formula  case  functional  remark  minimum He ion energy to give the threshold recoil [eV]  minimum Ne ion energy to give the threshold recoil [eV]  minimum Ar ion energy to give the threshold recoil [eV]  minimum Kr ion energy to give the threshold recoil [eV]  minimum Xe ion energy to give the threshold recoil [eV]  minimum electron energy to give the threshold recoil [keV]
amorphous HfO2 with an OH surface density of 6.7 per nm²  recoil ejection of O from the surface, 1.19 nm² slab at 0 K, O launched along the outward normal from 3.17 Å below the top atom, 3 bonds to substrate Hf  r2SCAN molecular dynamics  not checked against measurements; a weaker kick sends it skimming sideways, and might free it in the end; a learned potential made the glass; from the kinematics of one elastic head-on hit from behind, so not a sputtering threshold  18.7  12.2  14.7  22.3  31.0  81.0
Si(100)-(2×1):H surface (initially one H per dimer atom) with HCl added at a coverage of 5.1 nm⁻²  recoil ejection of Cl from the surface, Cl recoil perpendicular to and away from the surface, outermost site, 1 Cl–Si surface bond, cell area 1.18 nm², 0 K  r2SCAN molecular dynamics  this method missed its lab check on differences between elements' cohesive energies; from the kinematics of one elastic head-on hit from behind, so not a sputtering threshold  12.3  4.85  4.50  5.37  6.70  68.0